[r2SCAN] double perovskite Ba₂CdO₆W: oxygen 2p occupation number per atom = 5.1, VBM-referenced center of mass of the occupied O 2p partial DOS = -1.94 eV
[r2SCAN+rVV10] C32H30N10O4S2 (space group P-1): electron mass 2° off the [110] direction = 2.2 m0
[r2SCAN] MgTi6Pd12 (space group R-3): magnetic moment = 0.00 μ_B/atom
[r2SCAN+rVV10] AlAuTe₂ (space group P4₂/m, no. 84): electron effective mass in the ab plane = 0.76 m0, electron effective mass along c = 1.3 m0
[r2SCAN with spin–orbit coupling] Sc2W3O12 (space group Pbcn): hole-band spin splitting = 0.00 meV, VB spin-splitting coefficient α = 0.00 eV Å, spin splitting ΔCB = 0.00 meV, spin-splitting parameter α of the conduction band = 0.00 eV Å
[r2SCAN+rVV10] C₇H₈KNO₃ (space group P2₁/c, no. 14): bulk elastic modulus = 16 GPa
[r2SCAN] Rb₂HAsO₄·6H₂O (space group Cc, no. 9): arsenic 4p occupation number per atom = 1.2, VBM-referenced center of mass of the occupied As 4p partial DOS = -3.92 eV, oxygen 2p occupation number per atom = 5.0, VBM-referenced center of mass of the occupied O 2p partial DOS = -2.50 eV
[r2SCAN+U] Bi2FePdO6 (space group P21/c): density-of-states mass of conduction electrons = 1.8 m0, effective density of states for electrons at T = 300 K = 6e+19 cm⁻³, energy separation to the next conduction band of the same spin = 0.34 eV, hole effective mass = 1.2 m0, hole density-of-states effective mass = 2.5 m0, valence band effective density of states Nv at 300 K = 9.7e+19 cm⁻³
[r2SCAN+rVV10] Cs₃I₆KRb₂ (space group C2/m, no. 12): ΔHf = -1.73 eV/atom
[r2SCAN] CrNiTi₂ (space group P4/mmm, no. 123): magnetic moment = 0.15 μ_B/atom
[r2SCAN+U shifted to the HSE06 gap] F₁₀Fr₄Mn₃ (space group I4/mmm, no. 139): direct absorption onset at α = 1 μm⁻¹ = 6.49 eV, calculated blueshift of the absorption onset from the bandgap = 1.34 eV, direct absorption onset at α = 10 μm⁻¹ = 7.48 eV, direct absorption coefficient at 589 nm = 0.00 per μm, theoretical maximum power conversion efficiency of a 0.5 μm thick solar cell from direct absorption = 0.0 %
[HSE06] Rb3Pb2PaO6 (space group P-3m1): calculated direct gap Eg^dir = 3.92 eV, calculated E_gap with SO coupling = 3.68 eV, calculated minimum vertical band gap in the presence of SOC = 3.83 eV
[r2SCAN+rVV10] Ca2Zr2BiSb (space group P4mm): stiffness matrix element C11 = 106 GPa, stiffness matrix element C12 = 59.7 GPa, stiffness matrix element C13 = 30.8 GPa, stiffness matrix element C33 = 117 GPa, stiffness matrix element C44 = 35.6 GPa, stiffness matrix element C66 = 54.6 GPa
[r2SCAN+U] CrLiMgO₄ (space group Cmcm, no. 63): magnetic moment = 0.00 μ_B/atom
[r2SCAN] Cu₂LiSn (space group P6₃/mmc, no. 194): copper 3d occupation number per atom = 9.8, mean energy of the filled copper 3d states measured from the Fermi level = -3.29 eV, tin 5s occupation number per atom = 1.5, mean energy of the filled tin 5s states measured from the Fermi level = -7.93 eV, tin 5p occupation number per atom = 3.6, mean energy of the filled tin 5p states measured from the Fermi level = -3.16 eV
[r2SCAN+U] AgCr(SO4)2 (space group C2/m): electron band mass = 13.00 m0